Calculated properties

Crystal  Case  Functional  Remark  Contact hyperfine parameter for O-17 [MHz]  ¹⁷O hyperfine principal value (smallest in magnitude) [MHz]  Intermediate-magnitude ¹⁷O A-tensor principal component [MHz]  ¹⁷O HFC tensor principal value of greatest magnitude [MHz]
a-InGaZnO$_4$ at a low density of 5.53 g/cm³  O atom (neighbours In at 2.09 Å (which has 5 O), In at 2.20 Å (5 O), In at 2.23 Å (6 O), In at 2.30 Å (6 O); 2.4 Å from the defect) at an O vacancy (charge +1; the missing O was bonded to 2 In and 2 Ga; nearest metals Ga at 1.9 Å, In at 2.1 Å, Ga at 2.5 Å, In at 2.6 Å and Ga at 3.4 Å)  LAK on r²SCAN geometries  not checked against measurements; a learned potential made the glass; this form is never the stable one in HSE06  -60.4  -52.2  -52.2  -76.7
amorphous In-Ga-Zn oxide (In:Ga:Zn = 2:1:1)  O atom (neighbours Ga at 1.87 Å (which has 4 O), Ga at 1.88 Å (4 O), In at 2.12 Å (4 O); 2.82 Å from the defect) at an O vacancy (charge +1; the missing O was bonded to 1 In, 1 Ga and 1 Zn; nearest metals Ga at 1.7 Å, In at 1.9 Å, Zn at 2.0 Å, Ga at 3.2 Å and Zn at 3.5 Å)  LAK on r²SCAN geometries  not checked against measurements; a learned potential made the glass; this form is never the stable one in HSE06  -51.1  -42.1  -42.3  -68.9